Simulation summary

Q: What does DFT (r2SCAN) give for antifluorite dipotassium hexabromoplatinate?
A: The mean electron effective mass is 0.47 electron masses.

Task: estimate the HSE06@PBE result for a sheet of GeS (on the lattice of GeSe).
Answer: electron affinity 3.33 eV

Q: What does DFT (PBE) give for InAlO3 (R3c)?
A: The bulk modulus is 168 GPa.

Task: estimate the LAK result for TiVN$_{2}$ (No. 25) (+2% biaxial strain in the (010) plane, other dimensions held).
Answer: density of states within about 0.2 eV of the Fermi level 0.806 states/eV per atom, mean Fermi velocity 1.973 10⁵ m/s, energy relative to the unstrained cell 17.22 meV/atom and mean in-plane stress, positive in tension 14.42 GPa